| compound | symmetry | method | result |
|---|---|---|---|
| orthorhombic K6NbTlAs4 | Pnma | r2SCAN+rVV10 | d_NN(Nb–As) 2.46 Å; d_NN(Tl–As) 2.87 Å; d_NN(K–As) 3.17 Å; closest K–K contact distance 3.34 Å |
| cubic MgFe4P12 | Im-3 | r2SCAN meta-GGA | d_NN(Fe–P) 2.24 Å; d_NN(Mg–P) 2.96 Å |
| Sc5O5N | C2/m | r2SCAN meta-GGA | d_NN(Sc–O) 2.10 Å; d_NN(Sc–N) 2.16 Å |
| monoclinic Ca3Au4Zn7 | C2/m | r2SCAN meta-GGA | d_NN(Au–Zn) 2.60 Å; closest Zn–Zn contact distance 2.60 Å; d_NN(Ca–Au) 3.03 Å |